DFT results

formula  case  method  remark  result
amorphous mixed oxide of indium, gallium and zinc in the atomic proportions 4:2:3  Zn atom (bonded to 5 O; 2.59 Å from the defect) at an O vacancy with one H 3.5 Å away (charge -1; as H on metal; the missing O was bonded to 3 In and 1 Zn; the metals nearest to the vacant site are In at 1.9 Å, In at 2.2 Å, In at 2.2 Å, In at 2.4 Å and Zn at 2.9 Å)  r²SCAN  such values missed their lab check; a learned potential made the glass; it may ionize in a larger cell; metals trap two of the electrons, and in HSE06 such forms are almost never as stable as charge +1  C_Q(⁶⁷Zn) 14.1 MHz; EFG asymmetry parameter η 0.68
amorphous oxide of In and Zn in the atomic ratio 1:5  Zn atom (bonded to 4 O; 3.79 Å from the defect) at an O vacancy (charge +2; the missing O was bonded to 1 In and 2 Zn; nearest metals In at 2.1 Å, Zn at 2.3 Å, Zn at 2.4 Å, Zn at 3.1 Å and Zn at 3.1 Å)  HSE06 on r2SCAN geometries  such values missed their lab check; a learned potential made the glass  C_Q(⁶⁷Zn) 33.7 MHz
amorphous In-Zn oxide (In:Zn = 1:3)  Zn atom (bonded to 4 O; 3.35 Å from the defect) at an O vacancy holding two H (charge 0; as two H on metals; the missing O was bonded to 4 Zn; nearest metals Zn at 1.7 Å, Zn at 2.0 Å, Zn at 2.5 Å, Zn at 3.1 Å and Zn at 3.4 Å)  r²SCAN  such values missed their lab check; a learned potential made the glass; includes a lasting rearrangement of the glass  C_Q(⁶⁷Zn) -19.1 MHz; EFG asymmetry parameter η 0.51
amorphous mixed oxide of indium, gallium and zinc in the atomic proportions 1:3:6  Zn atom (bonded to 4 O; 3.67 Å from the defect) (the lower in coupling of 2 such) at interstitial H (charge -1; as H on metal; nearest metals Zn at 1.7 Å, Zn at 1.9 Å, Zn at 2.0 Å, Zn at 3.1 Å and Zn at 3.4 Å)  HSE06 on r2SCAN geometries  such values missed their lab check; a learned potential made the glass; usually not the lowest form at this charge; includes a lasting rearrangement of the glass  C_Q(⁶⁷Zn) 14.0 MHz
amorphous oxide of Ga and Zn in the atomic ratio 1:5  Zn atom (bonded to 4 O; 3.79 Å from the defect) at interstitial H (charge -1; as a hydroxyl; nearest metals Ga at 2.4 Å, Zn at 2.4 Å, Zn at 2.8 Å, Zn at 3.0 Å and Zn at 3.1 Å)  r²SCAN  such values missed their lab check; a learned potential made the glass; metals trap two of the electrons, and in HSE06 such forms are almost never as stable as charge +1; includes a lasting rearrangement of the glass  C_Q(⁶⁷Zn) 18.4 MHz; EFG asymmetry parameter η 0.54
amorphous oxide of Ga and Zn in the atomic ratio 1:2  Zn atom (bonded to 4 O at 1.86 to 2.04 Å), melt-quench model no. 6, without defects  r2SCAN with semicore states  such values missed their lab check; a learned potential made the glass  C_Q(⁶⁷Zn) -24.8 MHz
amorphous mixed oxide of indium, gallium and zinc in the atomic proportions 2:1:3  Zn atom (bonded to 4 O; 3.85 Å from the defect) at an O vacancy holding two H (charge 0; as two H on metals; the missing O was bonded to 3 In and 1 Zn; nearest metals In at 2.0 Å, Zn at 2.3 Å, In at 2.5 Å, In at 2.5 Å and Zn at 2.6 Å)  r²SCAN  such values missed their lab check; a learned potential made the glass  C_Q(⁶⁷Zn) -17.8 MHz; EFG asymmetry parameter η 0.79
amorphous mixed oxide of indium, gallium and zinc in the atomic proportions 3:2:1  Zn atom (bonded to 4 O; 2.64 Å from the defect) at interstitial H (charge -1; as a hydroxyl; nearest metals Ga at 2.5 Å, In at 2.6 Å, Zn at 2.6 Å, Zn at 3.0 Å and In at 3.1 Å)  r²SCAN  such values missed their lab check; a learned potential made the glass; it may ionize in a larger cell; metals trap two of the electrons, and in HSE06 such forms are almost never as stable as charge +1; includes a lasting rearrangement of the glass  C_Q(⁶⁷Zn) 27.0 MHz; EFG asymmetry parameter η 0.39
amorphous mixed oxide of indium, gallium and zinc in the atomic proportions 5:1:3  Zn atom (bonded to 5 O; 3.87 Å from the defect) at an O vacancy holding one H (charge +1; as H on metal; the missing O was bonded to 2 In and 2 Zn; nearest metals Zn at 1.8 Å, In at 2.2 Å, In at 2.2 Å, Zn at 2.9 Å and Zn at 3.5 Å)  HSE06 on r2SCAN geometries  such values missed their lab check; a learned potential made the glass  C_Q(⁶⁷Zn) 17.9 MHz
amorphous oxide of In and Zn in the atomic ratio 1:2  Zn atom (bonded to 5 O at 1.89 to 2.40 Å), melt-quench model no. 4, without defects  LAK on r2SCAN geometries  such values missed their lab check; a learned potential made the glass  C_Q(⁶⁷Zn) -29.0 MHz
amorphous In-Zn oxide (In:Zn = 1:1)  Zn atom (bonded to 4 O at 2.00 to 2.08 Å), defect-free, quenched sample 6  LAK on r2SCAN geometries  such values missed their lab check; a learned potential made the glass  C_Q(⁶⁷Zn) 25.6 MHz
amorphous phase of InGaZnO4 (270 K/ps quench)  Zn atom (bonded to 4 O; to 5 O without the defect; 1.87 Å from the defect) at an O vacancy (charge +2; the missing O was bonded to 1 In, 1 Ga and 1 Zn; nearest metals Zn at 1.9 Å, In at 2.2 Å, Zn at 2.5 Å, Ga at 3.1 Å and Zn at 3.4 Å)  HSE06 on r2SCAN geometries  such values missed their lab check; a learned potential made the glass; includes a lasting rearrangement of the glass  C_Q(⁶⁷Zn) 37.1 MHz
amorphous In-Zn oxide (In:Zn = 5:1)  Zn atom (bonded to 4 O at 1.91 to 2.05 Å), defect-free, quenched sample 6  LAK on r2SCAN geometries  such values missed their lab check; a learned potential made the glass  C_Q(⁶⁷Zn) 24.2 MHz
amorphous mixed oxide of indium, gallium and zinc in the atomic proportions 2:3:1  Zn atom (bonded to 4 O at 1.93 to 2.06 Å), melt-quench model no. 8, without defects  LAK on r2SCAN geometries  such values missed their lab check; a learned potential made the glass  C_Q(⁶⁷Zn) 19.5 MHz
amorphous mixed oxide of indium, gallium and zinc in the atomic proportions 1:1:4  Zn atom (bonded to 4 O; 3.81 Å from the defect) at an O vacancy (charge 0; the missing O was bonded to 4 Zn; nearest metals Zn at 1.6 Å, Zn at 1.7 Å, Zn at 1.8 Å, Zn at 1.8 Å and Ga at 3.5 Å)  HSE06 on r2SCAN geometries  such values missed their lab check; a learned potential made the glass  C_Q(⁶⁷Zn) -31.1 MHz
amorphous Ga-Zn oxide (Ga:Zn = 2:1)  Zn atom (bonded to 4 O; 2.46 Å from the defect) at an O vacancy holding two H (charge +2; as one H on metal and a hydroxyl; the missing O was bonded to 2 Ga and 2 Zn; nearest metals Ga at 1.7 Å, Ga at 2.3 Å, Zn at 2.4 Å, Zn at 2.5 Å and Ga at 3.5 Å)  LAK on r2SCAN geometries  such values missed their lab check; a learned potential made the glass  C_Q(⁶⁷Zn) 48.7 MHz
amorphous mixed oxide of indium, gallium and zinc in the atomic proportions 1:2:1  Zn atom (bonded to 4 O; 3.30 Å from the defect) at an O vacancy (charge +2; the missing O was bonded to 2 Ga and 1 Zn; nearest metals Ga at 1.9 Å, Zn at 2.3 Å, Ga at 2.6 Å, Zn at 3.2 Å and Zn at 3.2 Å)  HSE06 on r2SCAN geometries  such values missed their lab check; a learned potential made the glass  C_Q(⁶⁷Zn) -8.5 MHz
amorphous oxide of Ga and Zn in the atomic ratio 1:1  Zn atom (bonded to 5 O at 1.94 to 2.38 Å), melt-quench model no. 8, without defects  r2SCAN with semicore states  such values missed their lab check; a learned potential made the glass  C_Q(⁶⁷Zn) 13.3 MHz
amorphous In-Ga-Zn oxide (In:Ga:Zn = 2:1:1)  Zn atom (bonded to 5 O; to 4 O without the defect; 3.57 Å from the defect) at an O vacancy holding one H (charge -1; as H on metal; the missing O was bonded to 3 In and 1 Zn; nearest metals In at 1.8 Å, In at 2.1 Å, Zn at 2.2 Å, In at 2.3 Å and Ga at 3.2 Å)  LAK on r2SCAN geometries  such values missed their lab check; a learned potential made the glass; it may ionize in a larger cell; metals trap two of the electrons, and in HSE06 such forms are almost never as stable as charge +1  C_Q(⁶⁷Zn) -30.6 MHz
amorphous mixed oxide of indium, gallium and zinc in the atomic proportions 5:1:6  Zn atom (bonded to 4 O; to 5 O without the defect; 3.68 Å from the defect) at an O vacancy (charge 0; the missing O was bonded to 4 Zn; nearest metals Zn at 1.6 Å, Zn at 1.6 Å, Zn at 1.7 Å, Zn at 2.1 Å and Ga at 3.5 Å)  r²SCAN  such values missed their lab check; a learned potential made the glass  C_Q(⁶⁷Zn) -17.3 MHz; EFG asymmetry parameter η 0.57
amorphous oxide of In and Zn in the atomic ratio 2:1  Zn atom (bonded to 4 O; 3.55 Å from the defect) at interstitial H (charge -1; as H on metal; nearest metals Zn at 1.6 Å, Zn at 2.4 Å, In at 2.7 Å, In at 3.3 Å and In at 3.4 Å)  LAK on r2SCAN geometries  such values missed their lab check; a learned potential made the glass; usually not the lowest form at this charge; the sign means little, as η is near 1  C_Q(⁶⁷Zn) 20.5 MHz